Th-doped Σ3 (112)[1$\bar{1}$0] symmetric tilt grain boundary of fcc Ir, lowest-energy site, one solute atom per 0.72 nm² by r2SCAN meta-GGA => shortest Th-Ir distance from the solute 2.72 Å, Bader charge of the Th solute 1.82 e, Voronoi volume of the Th solute 17.8 Å³